Calculated properties

CeU2O6 (space group Immm); r²SCAN+U; energy of formation: -3.73 eV per atom
Mg4NiPt5 (space group P4/mmm); DFT (r2SCAN); energy of formation: -0.73 eV per atom
Ni3PdO (space group Pm-3m); DFT (r2SCAN); energy of formation: -0.21 eV per atom
La6SnSb5 (space group C2/m); r²SCAN+rVV10; energy of formation: -1.37 eV per atom
La2Cu2Si (space group C2/m); DFT (r2SCAN); energy of formation: -0.41 eV per atom
Y3Mg9Rh2 (space group Immm); DFT (r2SCAN); energy of formation: -0.22 eV per atom
Er2Ni12P7 (space group P-6); DFT (r2SCAN); energy of formation: -0.82 eV per atom
PbAcPuO6 (space group P-31c); r²SCAN+U; energy of formation: -2.45 eV per atom
CaScNi2Ge2 (space group P-3m1); DFT (r2SCAN); energy of formation: -0.72 eV per atom
Mg3Au2Bi (space group P4/mmm); DFT (r2SCAN); energy of formation: -0.43 eV per atom
BiSc4N2S (space group P-6m2); DFT (r2SCAN); energy of formation: -1.70 eV per atom
Rb4As2Se5 (space group Cm); r²SCAN+rVV10; energy of formation: -0.91 eV per atom
KSrGeCl5 (space group C2/c); r²SCAN+rVV10; energy of formation: -1.96 eV per atom
LaScRu (space group P4/nmm); DFT (r2SCAN); energy of formation: -0.39 eV per atom
LiAgCeCl6 (space group P-31c); r²SCAN+rVV10; energy of formation: -1.89 eV per atom
Co5B2P (space group I4/mcm); DFT (r2SCAN); energy of formation: -0.25 eV per atom
K2TbYTe4 (space group P2/m); r²SCAN+rVV10; energy of formation: -1.67 eV per atom
Li6Mn2O7 (space group P-1); r²SCAN+U; energy of formation: -2.13 eV per atom
Zr2RhAs (space group P21/m); DFT (r2SCAN); energy of formation: -1.04 eV per atom
C7H10I2N2OSe (space group P-1); r²SCAN+rVV10; energy of formation: -0.20 eV per atom
LiTl(SeO4)2 (space group C2/m); DFT (r2SCAN); energy of formation: -0.94 eV per atom
SrAg4Al6 (space group P-6m2); DFT (r2SCAN); energy of formation: -0.16 eV per atom
C16H15NO3 (space group P-1); r²SCAN+rVV10; energy of formation: -0.15 eV per atom
NbMn3Pd12 (space group P4/mmm); DFT (r2SCAN); energy of formation: -0.40 eV per atom
Sr2GdWO6 (space group C2/m); r²SCAN+U; energy of formation: -3.09 eV per atom
ZrRhPdSn (space group F-43m); DFT (r2SCAN); energy of formation: -0.76 eV per atom
Pd4InSb (space group Pnma); DFT (r2SCAN); energy of formation: -0.48 eV per atom
KAuHfTe3 (space group P21/m); r²SCAN+rVV10; energy of formation: -0.87 eV per atom
Ni2ZnIn2 (space group P-3m1); DFT (r2SCAN); energy of formation: -0.21 eV per atom
Sc8CoAu2 (space group C2/m); DFT (r2SCAN); energy of formation: -0.43 eV per atom
CaLa2Pd4Ga2 (space group C2/m); DFT (r2SCAN); energy of formation: -0.81 eV per atom
La2Ni4AuSn3 (space group P-4m2); DFT (r2SCAN); energy of formation: -0.52 eV per atom